DFT results

amorphous-phase As2Se3, reaction As-Se + NH3 → As-NH2 + H-Se of one molecule with one As-Se bond, single representative site in the absence of the molecule, bond length 2.42 Å, bond angle 100° at Se, nearest neighbors 3 Se for the attacked As and 2 As for the leaving Se
functional: r²SCAN+rVV10
remark: a learned potential made the glass
net Bader charge of the arsenic atom under attack: 0.51 e
leaving Se Bader charge: -0.33 e